crystal & symmetry & method & site moments (Gd) [μB] & site moments (Ir) [μB] \\
\hline
Gd$_{2}$IrLiO$_{6}$ & #14 & r2SCAN & 6.84 & -0.81 \\